With r²SCAN+rVV10, we obtain for the etch step PF3(g) → F (on 2 Zn) + PF2 (on 1 O and 1 Zn) (PF3 breaking its P-F bond) on bare wurtzite ZnO(10-10) (1.34 nm² cell) a highest occupied level of the slab relative to the vacuum level before reaction of -5.91 eV, a position of the slab's lowest empty level prior to reaction, with the vacuum level set to zero of -4.68 eV and a change in outward dipole moment per cell from the initial surface to the adsorbed products of -0.18 e Å. With r²SCAN+rVV10, we obtain for the etch step (*N)2(*NH)SiCl + H2O(g) → (*N)2SiCl(OH)···*NH2 (H2O adding across the Si-N back bond (to *NH)) on β-Si3N4(0001) slab capped with 6.0 NH2/nm² and 6.0 NH/nm² (1.50 nm² surface cell) a highest occupied level of the slab relative to the vacuum level before reaction of -4.51 eV, a position of the slab's lowest empty level prior to reaction, with the vacuum level set to zero of -0.60 eV and an outward dipole moment of the cell at the TS relative to the unreacted surface of -0.24 e Å. With r²SCAN+rVV10, we obtain for hydroxylated low-cristobalite SiO2(101) with 4.9 non-geminal silanols per nm², after 1.2 HCl per nm² have adsorbed (1.63 nm² surface cell) a valence band edge of the slab, referenced to the vacuum level of -7.35 eV and an absolute conduction band edge energy of the slab (vacuum scale) of -1.76 eV. Calculations on the etch step (*Ge)(*GeH)(*Si)SiH + F2(g) → (*GeH)(*Si)SiHF + *GeF (F2 breaking the Si-Ge back bond) on (100) surface of Si0.5Ge0.5 in the 2×1 reconstruction with one H at each end of every dimer (initial d(Si–H) = 1.49 Å, d(Si–Si) = 2.36 Å, d(Si–Ge) = 2.40 and 2.45 Å at the reacting Si, 2.40 Å bond cleaved, 1.22 nm² supercell) with r²SCAN+rVV10 (remark: its k-points omit Γ, so the gap may be too wide; one random arrangement of the alloy) yield a highest occupied level of the slab relative to the vacuum level before reaction of -5.06 eV, a position of the slab's lowest empty level prior to reaction, with the vacuum level set to zero of -3.38 eV, a slab HOMO energy vs. vacuum after reaction, with any gas-phase product removed of -5.38 eV and a lowest unoccupied energy level of the slab relative to vacuum after the reaction step and removal of any gaseous product of -3.58 eV. Calculations on the etch step H2O2(g) → H2O (near the surface, with no covalent bond to it) + O (on a further Si and its neighbour Si), with the surface's Si-Si parted (the first reaction of H2O2 near the Si-Si dimer bond of (*Si)2(*SiH)SiH; biaxially strained by +2%) on dimerized Si(100)-(2×1) with one terminal Si-H bond per dimer atom (1.23 nm² surface cell) with r²SCAN+rVV10 (remark: its k-points omit Γ, so the gap may be too wide) yield a highest occupied level of the slab relative to the vacuum level before reaction of -5.44 eV and a position of the slab's lowest empty level prior to reaction, with the vacuum level set to zero of -3.79 eV. Calculations on chlorinated monoclinic HfO2(-111), with 2.3 terminal Cl and 6.9 bridging Cl per nm² (1.31 nm² cell) with r²SCAN+rVV10 (remark: includes the strain of a crowded layer) yield an energy of the highest occupied electronic state of the slab with respect to the vacuum level of -7.85 eV and a lowest unoccupied state of the slab, referenced to vacuum of -4.20 eV. With r²SCAN+rVV10, we obtain for a neutral N atom on Si's site in H-terminated Si(001)-(2×1) (2.36 nm² supercell) (remark: its k-points omit Γ, so the gap may be too wide) a highest occupied level of the slab (with N in the top atomic layer, without that site's H, relative to vacuum) of -5.03 eV and a lowest unoccupied level of the slab (with N in the top atomic layer, without that site's H, relative to vacuum) of -3.68 eV. Calculations on the etch step *AlF2 + *O + HF(g) + H2O(g) → *AlF2-F + *O-H + H2O(g) (HF splitting its H-F bond over AlF2 and O, with H2O as the proton's relay) on a-Al2O3 (7.2 F/nm²) (initial coordination shell of the Al atom at the site: 2 F at 1.65 and 1.72 Å, 2 O at 1.79 and 1.82 Å, supercell area 1.11 nm²) with r²SCAN+rVV10 (remark: one patch of a glass that a learned potential made; one site of one small amorphous model; other bonds change too; the surface is metastable, as it has a lower form) yield a slab HOMO energy vs. vacuum after reaction, with any gas-phase product removed of -8.52 eV, a lowest unoccupied energy level of the slab relative to vacuum after the reaction step and removal of any gaseous product of -3.95 eV and a change in outward dipole moment per cell after the reaction step and removal of any gaseous product, relative to the surface before the step of 0.02 e Å. Calculations on mixed H/I-terminated Ge(111), made from the one-H-per-top-Ge-atom surface by replacing 0.8 H per nm² with I (1.25 nm² surface cell) with r²SCAN+rVV10 (remark: this method missed its lab check on level shifts) yield a valence band edge of the slab, referenced to the vacuum level of -4.80 eV and an absolute conduction band edge energy of the slab (vacuum scale) of -4.00 eV. With HSE06-D3(BJ)//r²SCAN+rVV10, we obtain for AlN(0001) surface terminated by NH2 on three quarters of the top Al and by NH3 on the remaining quarter (1.00 nm² supercell) (remark: one edge is a state of the slab's back; the polar slab has an unscreened field) an energy of the highest occupied electronic state of the slab with respect to the vacuum level of -5.87 eV and a lowest unoccupied state of the slab, referenced to vacuum of -2.40 eV. Calculations on the reaction NH3 → NH2* + H* (dissociative adsorption) on clean a-InGaZnO4 slab (1.16 nm² supercell) with r²SCAN+rVV10 (remark: one patch of a glass that a learned potential made) yield a highest occupied level of the slab relative to the vacuum level before the reaction of -7.25 eV, a slab ε_LUMO referenced to the vacuum level (before reaction) of -5.33 eV and an outward dipole moment of the cell at the transition state relative to the unreacted surface of 0.47 e Å.